Computed values

formula & space group & functional & result \\
\hline
hexagonal CuVCl$_3$ & P6$_3$/m, #176 & r2SCAN+rVV10 & net moment 0.00 μB per atom \\
monoclinic CsKFe$_2$S$_4$ & C2, #5 & r²SCAN & energy of formation -1.06 eV per atom \\